First-principles data

Calculations on LiEuMo2O8 (space group P2/c) with r2SCAN yield a number of electrons in occupied 5d states per Eu atom of 1.1, an occupied Eu 5d band centre relative to the VBM of -3.16 eV, a number of electrons in occupied 4f states per Eu atom of 6.2, an occupied Eu 4f band centre relative to the VBM of -0.90 eV, a number of electrons in occupied 4d states per Mo atom of 3.3 and an occupied Mo 4d band centre relative to the VBM of -4.20 eV. With r²SCAN+U+rVV10, we obtain for Tl$_{2}$NiMn$_{2}$O$_{6}$ (thallium nickel manganese oxide) (space group R$\bar{3}$, #148) a number of electrons in occupied 6s states per Tl atom of 1.6, an occupied Tl 6s band centre relative to the VBM of -4.51 eV, a number of electrons in occupied 6p states per Tl atom of 0.8, an occupied Tl 6p band centre relative to the VBM of -3.91 eV, a number of electrons in occupied 3d states per Ni atom of 8.2 and an occupied Ni 3d band centre relative to the VBM of -3.30 eV. With r2SCAN, we obtain for HgZn$_{2}$TeO$_{6}$ (space group C2/c, #15) a number of electrons in occupied 5p states per Te atom of 1.2, an occupied Te 5p band centre relative to the VBM of -5.67 eV, a number of electrons in occupied 2p states per O atom of 5.2 and an occupied O 2p band centre relative to the VBM of -2.94 eV. With r²SCAN+rVV10, we obtain for ordered WTe$_{0.5}$Se$_{1.5}$ (space group P$\bar{6}$m2, #187) a number of electrons in occupied 5d states per W atom of 5.0, an occupied W 5d band centre relative to the VBM of -3.17 eV, a number of electrons in occupied 5s states per Te atom of 1.8, an occupied Te 5s band centre relative to the VBM of -11.36 eV, a number of electrons in occupied 5p states per Te atom of 4.1 and an occupied Te 5p band centre relative to the VBM of -3.34 eV. With r²SCAN+rVV10, we obtain for CsHgSbTe$_{3}$ (space group Cmc2$_{1}$, #36) a number of electrons in occupied 5p states per Sb atom of 2.7, a number of electrons in occupied 5s states per Te atom of 1.9, an occupied Te 5s band centre relative to the VBM of -10.72 eV, a number of electrons in occupied 5p states per Te atom of 4.6 and an occupied Te 5p band centre relative to the VBM of -1.97 eV. Calculations on intermetallic Sc$_{12}$Mg$_{3}$Zr (space group P4/mmm, #123) with r2SCAN yield a number of electrons in occupied 3d states per Sc atom of 1.9, an occupied Sc 3d band center relative to the Fermi level of -0.86 eV, a number of electrons in occupied 4d states per Zr atom of 3.4 and an occupied Zr 4d band center relative to the Fermi level of -0.98 eV. Calculations on YSc$_{5}$S$_{6}$ (yttrium scandium sulfide) (space group C2/m, #12) with r2SCAN yield a number of electrons in occupied 4d states per Y atom of 2.3, a number of electrons in occupied 3d states per Sc atom of 2.0, an occupied Sc 3d band center relative to the Fermi level of -3.56 eV, a number of electrons in occupied 3p states per S atom of 4.8 and an occupied S 3p band center relative to the Fermi level of -5.66 eV. With r2SCAN, we obtain for PrAu2In4 (space group Pnma) a number of electrons in occupied 5p states per In atom of 2.1 and an occupied In 5p band center relative to the Fermi level of -3.38 eV. With r2SCAN, we obtain for intermetallic Pd$_{9}$InBi$_{2}$ (space group P4/mmm, #123) a number of electrons in occupied 4d states per Pd atom of 9.3, an occupied Pd 4d band center relative to the Fermi level of -2.89 eV, a number of electrons in occupied 5s states per In atom of 1.2, an occupied In 5s band center relative to the Fermi level of -6.06 eV, a number of electrons in occupied 5p states per In atom of 1.9 and an occupied In 5p band center relative to the Fermi level of -3.97 eV. Calculations on LaZnInSe$_{3}$ (lanthanum zinc indium selenide) (space group P2$_{1}$/m, #11) with r²SCAN+rVV10 yield a number of electrons in occupied 5d states per La atom of 1.8, a number of electrons in occupied 4f states per La atom of 0.2, an occupied La 4f band centre relative to the VBM of -1.50 eV, a number of electrons in occupied 3d states per Zn atom of 10, an occupied Zn 3d band centre relative to the VBM of -6.89 eV and a number of electrons in occupied 5s states per In atom of 1.8. With r²SCAN+U, we obtain for LiAgMnCl6 (space group P-31c) a number of electrons in occupied 4d states per Ag atom of 9.8, an occupied Ag 4d band centre relative to the VBM of -2.23 eV, a number of electrons in occupied 3d states per Mn atom of 5.0, an occupied Mn 3d band centre relative to the VBM of -4.34 eV, a number of electrons in occupied 3p states per Cl atom of 5.5 and an occupied Cl 3p band centre relative to the VBM of -2.39 eV. Calculations on AuGaO$_{2}$ (gold gallium oxide) (space group P6$_{3}$/mmc, #194) with r2SCAN yield a number of electrons in occupied 5d states per Au atom of 9.5, an occupied Au 5d band centre relative to the VBM of -3.45 eV, a number of electrons in occupied 4s states per Ga atom of 0.5, an occupied Ga 4s band centre relative to the VBM of -7.96 eV, a number of electrons in occupied 4p states per Ga atom of 0.7 and an occupied Ga 4p band centre relative to the VBM of -5.97 eV. With r2SCAN, we obtain for Mg3Rh2ZnIn3 (space group P-62m) a number of electrons in occupied 4d states per Rh atom of 8.7, an occupied Rh 4d band center relative to the Fermi level of -1.98 eV, a number of electrons in occupied 3d states per Zn atom of 10, an occupied Zn 3d band center relative to the Fermi level of -7.91 eV, a number of electrons in occupied 5s states per In atom of 1.4 and an occupied In 5s band center relative to the Fermi level of -5.82 eV. With r2SCAN, we obtain for CaO2 (space group Immm) a number of electrons in occupied 2p states per O atom of 4.7 and an occupied O 2p band centre relative to the VBM of -3.39 eV. With r²SCAN+U, we obtain for TlCuPuBr$_{5}$ (thallium copper plutonium bromide) (space group C2/c, #15) a number of electrons in occupied 5f states per Pu atom of 5.3, an occupied Pu 5f band centre relative to the VBM of -1.39 eV, a number of electrons in occupied 4p states per Br atom of 5.4 and an occupied Br 4p band centre relative to the VBM of -3.09 eV. Calculations on DyPd2Si2 (space group I4/mmm) with r2SCAN yield a number of electrons in occupied 5d states per Dy atom of 2.1, an occupied Dy 5d band center relative to the Fermi level of -2.70 eV, a number of electrons in occupied 4d states per Pd atom of 9.3, an occupied Pd 4d band center relative to the Fermi level of -3.97 eV, a number of electrons in occupied 3p states per Si atom of 2.9 and an occupied Si 3p band center relative to the Fermi level of -3.70 eV.